Within GGA-PBE, LuCoMnSi2 (I-4m2) is found to have a lowest optical phonon at the zone centre (negative if imaginary) of 121.1 cm⁻¹.

InAgAu (#160) was studied in MACE-MPA-0 (machine-learned potential), where its lowest optical phonon at the zone centre (negative if imaginary) equals 59.88 cm⁻¹.

In2SeS (#164) was studied in PBE+D3(BJ), where its lowest optical phonon at the zone centre (negative if imaginary) equals 19.23 cm⁻¹.

Within PET-OMat-S (machine-learned potential), ScInN2 (R-3m) is found to have a lowest optical phonon at the zone centre (negative if imaginary) of 96.44 cm⁻¹.